DFT results

Al3Mo8N16 (space group P2/m), (10-1) surface by r2SCAN meta-GGA => surface energy 1.5 J/m2